DFT results

We ran CHGNet 0.3.0 (machine-learned potential) on hcp nickel [P6<sub>3</sub>/mmc, #194] (-0.8% biaxial strain in the (11-20) plane) (remark: without LO-TO splitting) and found that its top optical phonon is 315 cm-1.
We ran r2SCAN meta-GGA on Hf<sub>3</sub>Nb<sub>2</sub>C<sub>5</sub> [R-3m, #166] (at 2.5 GPa) and found that its change in volume is -0.896 %.
When Na<sub>2</sub>SnWO<sub>6</sub> [R-3, #148] is calculated with DFT (PBEsol), the lattice constant a is 5.489 Å, the lattice constant c is 13.54 Å, the density is 6.268 g/cm³, the mean distance to the nearest neighbour is 2.018 Å, the shortest distance from Na to its first shell of neighbours is 2.352 Å and the longest distance from Na to its first shell of neighbours is 2.352 Å.
When K<sub>2</sub>BaSi<sub>4</sub> [Ima2, #46] (-0.75% biaxial strain in the (001) plane) is calculated with DFT (PBE), the energy relative to the unstrained cell is 0.336 meV/atom and the mean in-plane stress, positive in tension is -0.237 GPa.
When antimony triselenide [Pnma, #62] (+1% biaxial strain in the (100) plane) is calculated with PBE+D3(BJ), the longest distance from Sb to its first shell of neighbours is 3.145 Å and the strain normal to the (100) plane is -0.906 %.
When hexagonal lanthana is calculated with r2SCAN+D3(BJ)-ATM (remark: doubtful), the mean electron mass is 1.36 m_e.
We ran PBE+U on NaV<sub>2</sub>Cr<sub>3</sub>O<sub>8</sub> [Cm, #8] and found that its lattice constant a is 10.52 Å, its lattice constant b is 6.100 Å, its lattice constant c is 6.108 Å and its β of the conventional cell is 125.3 °.
We ran DFT (PBEsol) on Ag<sub>2</sub>MnSnS<sub>4</sub> [I-42m, #121] (+2% biaxial strain in the (001) plane) and found that its strain normal to the (001) plane is -2.896 %.